Formula	Case	Theory	Remark	Result
rutile GeO2 (P42/mnm) with Sn on 6.25% of the Ge sites (2.2×10²¹ cm⁻³)	periodic array of neutral dopants, at the undoped r2SCAN lattice, no spin-orbit coupling	TASK on r²SCAN geometries	not checked against measurements	calculated intrinsic band gap of the host material 3.378 eV; calculated minimum filled-to-empty band gap E_gap of the doped material across the Brillouin-zone sampling points 3.525 eV
AlP (space group F-43m) doped with 7.6×10²⁰ cm⁻³ C occupying 3.12% of the Al sublattice	periodic charge-neutral doping, pristine r2SCAN lattice constants, SOC not included	DFT (r2SCAN)	not checked against measurements	calculated intrinsic band gap of the host material 1.933 eV